{"compound": "W₂P₃", "space_group": "P6̄m2", "method": "HSE12s", "remark": "without LO-TO splitting", "highest zone-center phonon frequency [cm-1]": 588}
{"compound": "SrCaBr₂", "space_group": "R3̄m", "method": "HSE06", "elastic Debye temperature [K]": 112.0}
{"compound": "Ca2LaNbO6", "space_group": "R-3", "method": "PBEsol", "elastic constant C13 [GPa]": 71.96, "elastic constant C33 [GPa]": 189.3, "elastic constant C44 [GPa]": 56.24, "Poisson's ratio (Hill average)": 0.295, "longitudinal speed of sound in a polycrystal [km/s]": 6.672, "transverse speed of sound in a polycrystal [km/s]": 3.596}
{"compound": "Ga₂AsP", "space_group": "Cm", "method": "SCAN", "remark": "doubtful: it includes the strain energy of another functional's geometry", "energy of mixing from GaAs and GaP in the P63mc structure [meV/atom]": 7.338}
{"compound": "Ga₄Al₂PSb₅", "space_group": "P3m1", "method": "PBEsol", "bulk modulus [GPa]": 56}
{"compound": "LaAgTe", "space_group": "P4/nmm", "system": "uniaxial strain ε = -1.5% along [100]", "method": "PBEsol", "lowest optical phonon at the zone centre (negative if imaginary) [cm⁻¹]": 34.61}
{"compound": "NaLi3Be2S4", "space_group": "Cm", "method": "r2SCAN", "volume [Å³/atom]": 15.8}
{"compound": "Ga₄NAs₂Bi", "space_group": "I4̄2m", "method": "PBEsol", "elastic constant C33 [GPa]": 106.8, "elastic constant C44 [GPa]": 58.51, "Poisson's ratio (Hill average)": 0.266, "longitudinal speed of sound in a polycrystal [km/s]": 4.506, "transverse speed of sound in a polycrystal [km/s]": 2.543, "elastic Debye temperature [K]": 306.4}
{"compound": "Ta₂WO₈", "space_group": "Cm", "method": "TASK", "computed smallest direct gap [eV]": 2.885}
{"compound": "SrCa2As2", "space_group": "P-3m1", "system": "+2.4% biaxial strain in the (0001) plane", "method": "PBEsol", "static dielectric constant": 15.4}
{"compound": "SrAs₂Se₃S", "space_group": "P1", "method": "r2SCAN", "mean electronic relative permittivity": 7.064, "long-wavelength refractive index (mean over directions)": 2.658}
{"compound": "InGaAl3Sb5", "space_group": "R3m", "method": "LDA", "volume [Å³/atom]": 29.3}
{"compound": "Zn2SO", "space_group": "Pm", "method": "HSE06", "formation energy [eV/atom]": -1.17}
{"compound": "HgSiAsH", "space_group": "P3m1", "method": "MS2", "computed smallest direct gap [eV]": 1.905}
{"compound": "GdLiO₂", "space_group": "R3̄m", "method": "r2SCAN", "volume [Å³/atom]": 15.7}
{"compound": "tetradymite-type Sb₂SeTe₂", "method": "rVV10", "formation energy [eV/atom]": -0.18}